DFT results

- YScTa2O8 in P2, #3, +2% uniaxial strain along [010], other dimensions held: DFT (r2SCAN) (remark: doubtful: it includes the strain energy of another functional's geometry) energy relative to the unstrained cell -0.513 meV/atom
- TiV4Si3 in I4/mcm, #140, +2.4% biaxial strain in the (001) plane: DFT (PBE) energy relative to the unstrained cell 17.91 meV/atom, mean in-plane stress, positive in tension 8.929 GPa
- Hf2PtNiGe2 in P-4m2, #115, +1% biaxial strain in the (001) plane: DFT (PBEsol) energy relative to the unstrained cell 2.472 meV/atom, mean in-plane stress, positive in tension 2.229 GPa
- MoAl2 in P4/mmm, #123, +1.5% biaxial strain in the (001) plane: PET-OMat-S (machine-learned potential) energy relative to the unstrained cell 5.234 meV/atom, mean in-plane stress, positive in tension 2.853 GPa